rev-vdW-DF2 predicts that an ordered monolayer of the alcohol C12H26O (R-OH → RO* + H*, R = dodecyl, H* on a surface anion) on unfunctionalized AlN(101̄0) (3.24 molecules per square nanometre, with 1 in the computational cell) has a n(gauche) for the tail bonds of 0 per cell, an average number of bonds formed with the substrate of 1 per molecule and an O(molecule)–Al(surface) bond length of 1.76 Å.

HSE06 ΔSCF predicts that an N atom (bonded to 2 Si at 1.62 to 1.65 Å with an angle of 132°; 3.8 Å from the defect's centre; 2.6 Å into the amorphous Si3N4 from the interface) at a Si dangling bond (backed by two N and one O) with As in place of the Si (charge -2; at the interface) in a stack of SiO₂ on the Si₃N₄ substrate (remark: atoms' shifts narrowly missed their lab check; one small model of the interface) has a defect-induced shift in the N 1s binding energy of the same atom of -3.05 eV.

r²SCAN+rVV10 gives HfO₂:La (Pca2₁, 6.25% cation-site substitution, 1.56% of O sites vacant for charge balance) (biaxially strained (-3%) (111) film, single Hf₃₀La₂O₆₃ SQS, coherent polarization reversal through the tetragonal structure) (remark: not checked against measurements; the tetragonal structure is distorted; the reversed state isn't stable) an activation energy to reach the tetragonal phase of 22.3 meV per formula unit.

harmonic transition-state theory on optB88-vdW//rev-vdW-DF2 predicts that the reaction Ru(CH3)Cp(CO)2* → Ru(CH3)Cp(CO)* + CO* on Ru(0001) precovered with 7.5 CO per nm² (1.59 nm² surface supercell) (remark: the same calculation in rev-vdW-DF2 missed its lab check on clean surfaces' barriers; may be too fast, as any rise to the separated fragments isn't counted) has a decadic logarithm of the forward rate coefficient in s⁻¹ at 200 °C of 9.8, a decadic logarithm of the forward rate coefficient in s⁻¹ at 300 °C of 10.4, a decadic logarithm of the forward rate coefficient in s⁻¹ at 400 °C of 10.8 and a base-10 logarithm of the reaction probability per incident gas molecule at 300 °C, if not blocked by the layer of 0.0.

ωB97M-V/SMD//B3LYP-D4 with 12 explicit outer waters gives ligand exchange between [Hf(OH)₆]²⁻ and C₆H₆O in water (yielding [Hf(C₆H₅O)(OH)₅]²⁻ + H₂O) (ligand, in any protonation state: phenolate) (remark: not checked against measurements, and ωB97M-V/SMD's mean absolute error on binding constants is 2.5 log units; a structure keeps a stray imaginary mode) a log Keq at 25 °C of 5.3 and a ΔG°_rxn(25 °C) of -30.4 kJ mol⁻¹.

harmonic transition-state theory on RPBE//rev-vdW-DF2 gives Ir(CH₂CHCH₂)(CO)₃* → Ir(CH₂CCH₂)(CO)₃* + H* on Ir(111) precovered with 7.4 O/nm² (1.61 nm² surface supercell) (remark: the barrier may be far too high, as the path may not begin at the reactant's lowest pose; may be too fast, as any rise to the separated fragments isn't counted) a base-10 logarithm of the reaction probability per incident gas molecule at 300 °C, if not blocked by the layer of -13.9.

HSE06 on r²SCAN geometries gives an In atom (bonded to 5 O at 2.07 to 2.33 Å) in amorphous In-Ga-Zn oxide (In:Ga:Zn = 2:3:1) (defect-free, quenched sample 7) (remark: such values missed their lab check, which had only other elements; a learned potential made the glass; the sign means little, as η is near 1) a nuclear quadrupole interaction constant C_Q(¹¹⁵In) of 214 MHz.

HISS gives a vacancy of Al in zinc-blende AlAs [F-43m] (net spin 2 μB at charge +1 and 3 μB at charge 0, in a metastable form at charge +1) (remark: the same atoms are lower as another defect; may be a broken-symmetry spin state; the spin is unsure; such values missed their lab check) a photoluminescence linewidth at 0 K for recombination of a conduction-band electron with the defect in charge state +1 of 0.15 eV.

HSE06 predicts that the N_O–Zn_Sn complex in cassiterite (stannic oxide) (charge +2, spin 1/2, about C1 symmetry, nucleus: O with 1 N at 1.36 Å and 2 Sn at 2.21 to 2.26 Å, 1.36 Å from the atom with the most spin) has an oxygen-17 hyperfine interaction tensor eigenvalue closest to zero of 6.70 MHz, an intermediate-magnitude principal value of the ¹⁷O hyperfine tensor of 8.92 MHz, a ¹⁷O A-tensor eigenvalue of largest magnitude of -38.5 MHz and a core correction A1c to the ¹⁷O Fermi-contact hyperfine coupling of 10.1 MHz.

HISS predicts that a Si dangling bond (backed by three Si, a centre of the Pb family) near the interface of SiO₂ on strained Si₀.₇₅Ge₀.₂₅(110), lattice-matched in-plane to Si (0.7 Å into the Si0.75Ge0.25 from interface 2, total charge -1, reaction: Si-H + H in a bond of the channel → bare Si + H2) (remark: one path at one site in one model; the bonds that change differ from those named; a higher saddle may be missing; a lower spin state wasn't relaxed; the same calculation in HSE06 missed its lab check) has a forward activation energy of 1.04 eV and a backward barrier of 1.23 eV.

r²SCAN+rVV10 predicts that a 5-atom Nb cluster on bare β-Mo₂N(001) (lowest-energy structure found, unreacted with the surface) (remark: this method missed its lab check; rests on an intact structure that is metastable against reacting with the surface; the slab's magnetism may be an artefact) has an E_3 + E_2 − EN (adsorbed clusters, N the total number of atoms) of 1.95 eV.

r2SCAN gives the recoil ejection of SiH from the surface of initially bare Si(111), with adatoms and rest atoms (2×2), then modified (added H: 2.6 per nm²) (SiH recoiling as a unit along the outward normal, bound to the surface by 3 Si–Si bonds, its Si initially 2.86 Å below the uppermost atom, 1.54 nm² supercell at 0 K) (remark: this method missed its lab check on differences between elements' cohesive energies) an unrelaxed removal energy of neutral SiH (all atoms fixed) of 7.00 eV.

LC-ωPBE-D3(BJ)/SMD//B3LYP-D4 predicts that SiH(GeH₃)₂-H + NH₂O⁻ (aqueous Si-H cleavage, SiGe cluster model) (with 3 extra explicit water molecules and 1 M etchant, via an associative route) (remark: this method missed its lab check) has a Gibbs free energy barrier at 25 °C (largest rise from the reactants or any preceding minimum) of 78.7 kJ mol⁻¹ and a common logarithm of the transition-state theory (TST) rate per bond per second in 1 molar etchant at 25 °C of -1.0.

PBEsol predicts that the band of the symmetric Si-C stretch of CH3 bonded to Si (one mode per cell) at the reacting site after the step O-H* + SiMe3(NMe2) → O-SiMe3* + HNMe2 on GaAs(110), with one OH on each top Ga and one H on each top As (1.4 nm² cell) (remark: the product may have lower forms) has a harmonic frequency of 614 cm⁻¹.

r2SCAN predicts that an Ru atom dissolved interstitially in amorphous La₂Hf₂O₇ (for q = +1, averaged over cells with only the lowest-energy site of each counted) (remark: a learned potential made the glass) has a QB(Ru) of 0.65 e and a total spin moment of the cell of 1 Bohr magnetons.

r²SCAN+rVV10 predicts that a single Hf adatom at a close-packed step on the Nb(110) surface (remark: this method missed its lab check on barriers; the slab's magnetism may be an artefact) has an Ea for hopping along the step foot of 0.331 eV and a descent saddle-point energy for the exchange mechanism, relative to the upper-edge adsorption site of 0.476 eV.

r²SCAN+rVV10 gives a neutral Te atom on P's site in clean InP(110) surface (surface cell area 1.47 nm²) an average tellurium–host bond length in the first atomic layer of the surface of 2.85 Å, an average tellurium–host bond length (tellurium in the second atomic layer) of 2.87 Å, an average Te–host bond length for Te in the third atomic layer of 2.87 Å, a mean length of the Te atom's bonds to the host in the fourth atomic layer of 2.85 Å and a mean distance from tellurium in the sixth atomic layer to its bonded host neighbours of 2.85 Å.

HSE06 on r²SCAN geometries predicts that an O atom (bonded to 3 In and 1 Ga; 3.14 Å from the defect) at interstitial H (charge -1; as H on metal; nearest metals In at 1.8 Å, Ga at 2.3 Å, In at 2.9 Å, In at 2.9 Å and In at 3.7 Å) in amorphous In-Ga-Zn oxide (In:Ga:Zn = 10:1:1) (remark: such values missed their lab check; a learned potential made the glass; usually not the lowest form at this charge) has a ¹⁷O QCC (C_Q) of 3.02 MHz.

r2SCAN predicts that a Zn atom (bonded to 4 O at 1.96 to 2.08 Å) in amorphous Ga-Zn oxide (Ga:Zn = 1:2) (defect-free, quenched sample 4) (remark: such values missed their lab check; a learned potential made the glass; the sign means little, as η is near 1) has a C_Q(⁶⁷Zn) of -22.8 MHz and an electric field gradient asymmetry parameter of 0.90.

r²SCAN+rVV10 gives the band of the symmetric C-H stretch of CH3 bonded to Si (2 modes per cell) at the reacting site after the step O-H* + SiMe3(NEt2) → O-SiMe2(NEt2)* + CH4 on a-SiO₂ (4.1 OH/nm²) (1.5 nm² supercell) (remark: not checked against measurements; one small patch, and a learned potential made the glass; the product may have lower forms) a surface-normal component of the infrared intensity per cell of 0.6 km/mol.

ωB97M-V//r²SCAN+rVV10 gives the ligand transfer O* + BF3 → O-BF2* + F*, which hands F to a top Y atom (originally bonded to 5 O) on bare bixbyite Y2O3(111) (1.94 nm² cell) (remark: not checked against measurements; the ligand ends on another atom) a reaction energy with the separated reactants as the zero of energy of -3.01 eV.

LAK on r²SCAN geometries predicts that a Zn atom (bonded to 3 O and 1 H; to 4 O without the defect; 1.83 Å from the defect) at an O vacancy holding one H (charge +1; as H on metal; the missing O was bonded to 1 Ga and 3 Zn; nearest metals Zn at 1.9 Å, Zn at 1.9 Å, Ga at 2.0 Å, Zn at 2.4 Å and Zn at 3.7 Å) in amorphous gallium zinc oxide with an atomic Ga:Zn ratio of 1:1 (remark: such values missed their lab check; a learned potential made the glass) has a C_Q(⁶⁷Zn) of 25.1 MHz.

HSE06 on r²SCAN geometries gives Ge substituting for Si at an a-type threading edge dislocation (TED) in carborundum [P6₃mc] (4H crystal, dislocation running along [0001], b = 1/3⟨11-20⟩, plane of glide (11̄00), energetically preferred core of those found, line coverage of one defect per 10.1 Å) (remark: the same calculation in r2SCAN missed its lab check in Si; may not be converged with the cell's size; a better reconstructed core would probably bind less) a segregation energy to the dislocation with EF at VBM + 0.97 eV, sign chosen so that positive means attraction of 0.68 eV and a segregation energy to the dislocation with EF at VBM + 1.89 eV, sign chosen so that positive means attraction of 0.88 eV.

PBEsol ΔSCF on r²SCAN+rVV10 geometries predicts that an N atom (bonded to 2 H and C, and to Hf of the surface; donating an H bond to O) of intact adsorbed aniline on fluorinated (001)-oriented m-HfO₂ slab with 7.6 bridge-bonded F atoms per nm² (surface coverage 0.95 nm⁻²) (remark: its lab check passed, but had no case like this; one of several forms of this termination; the surface is metastable, as it has a lower form) has an EB(N 1s) (adsorbate-free surface E_vac = 0, calibrated to one experimental line) of 405.87 eV.